DFT results

crystal  space group  method  average in-plane electron effective mass (r2SCAN) [m0]
BrGeSi  P3̄m1, #164  r²SCAN  0.17